{"compound": "ordered Hf₀.₅Ti₀.₅Zn", "space_group": "Fm3̄m, #225", "system": "neutral Hf vacancy (VHf), 32-atom cell, from the pure elements", "method": "r2SCAN+SOC", "E_f [eV]": 1.85}
{"compound": "Mo₂P₃", "space_group": "P6̄m2, #187", "system": "neutral interstitial P (Pᵢ), 35-atom cell, P-rich", "method": "r²SCAN", "E_f [eV]": 4.85}
{"compound": "HfTiNi2Si8", "space_group": "P1", "system": "neutral Si vacancy (site 1 of 8), 36-atom cell, from the pure elements", "method": "MACE-MPA-0 (machine-learned potential)", "remark": "doubtful: a label or description may not fit the structure that was computed", "E_f [eV]": 0.39}
{"compound": "Al₄C₆HfZr₂", "space_group": "R3̄m, #166", "system": "neutral interstitial Zr (Zrᵢ), 52-atom cell, from the pure elements", "method": "optB88-vdW", "remark": "doubtful: it includes the strain energy of another functional's geometry", "E_f [eV]": 1.70}
{"compound": "Sn₄V₆Zr", "space_group": "C2/m, #12", "system": "neutral N at an interstitial site (Nᵢ), 33-atom cell, from the pure elements", "method": "r²SCAN", "E_f [eV]": -2.38}
{"compound": "MgHgSe2", "space_group": "P21/m", "system": "neutral Hg interstitial, 32-atom cell, from the pure elements", "method": "HSE", "remark": "doubtful: it includes the strain energy of another functional's geometry", "E_f [eV]": 2.20}
{"compound": "Hf3Cu4Si4", "space_group": "C2/m", "system": "neutral H interstitial, 33-atom cell, from the pure elements", "method": "r2SCAN-L", "remark": "doubtful: it includes the strain energy of another functional's geometry", "E_f [eV]": 0.64}
{"compound": "CuH₆IrK₂", "space_group": "P3̄m1, #164", "system": "neutral Cu vacancy (VCu), 60-atom cell, from the pure elements", "method": "HSE", "remark": "doubtful: it includes the strain energy of another functional's geometry", "E_f [eV]": 1.79}
{"compound": "AlInLa", "space_group": "P31m, #157", "system": "neutral In antisite on the Al site (InAl) (next to 6 In and 3 La), 27-atom cell, from the pure elements", "method": "r2SCAN+SOC", "remark": "doubtful: it includes the strain energy of another functional's geometry", "E_f [eV]": -0.13}
{"compound": "CuO₇Rb₄Si₂", "space_group": "P1̄, #2", "system": "neutral interstitial Rb (Rbᵢ), 28-atom cell, from the pure elements", "method": "HSE", "remark": "doubtful: it includes the strain energy of another functional's geometry", "E_f [eV]": 0.45}
{"compound": "ordered Si₀.₅Ge₀.₅", "space_group": "R3m, #160", "system": "neutral Si vacancy (VSi) (site 2 of 8), 48-atom cell, Si-rich", "method": "GGA-PBEsol", "remark": "doubtful", "E_f [eV]": 2.56}
{"compound": "In₃MgPd₄", "space_group": "I4/mmm, #139", "system": "neutral Mg vacancy (VMg), 32-atom cell, from the pure elements", "method": "MACE-MPA-0 (machine-learned potential)", "E_f [eV]": 1.96}
{"compound": "Al₂HgSeTe₃", "space_group": "P1, #1", "system": "neutral Al vacancy (VAl) (site 1 of 2), 35-atom cell, from the pure elements", "method": "SevenNet-l3i5 (machine-learned potential)", "E_f [eV]": 2.16}
{"compound": "Cl₆Cu₂Sn", "system": "neutral Sn vacancy (VSn) in a sheet, 36-atom cell, from the pure elements", "method": "r²SCAN", "E_f [eV]": 2.37}
{"compound": "Al₃As₂BP₂", "space_group": "Pmm2, #25", "system": "neutral B vacancy (VB), 72-atom cell, from the pure elements", "method": "MACE-MPA-0+D3(BJ) (machine-learned potential)", "E_f [eV]": 0.76}
{"compound": "PdCl2", "system": "neutral Pd-on-Cl antisite in a sheet, 36-atom cell, Pd-rich", "method": "r²SCAN", "E_f [eV]": 2.38}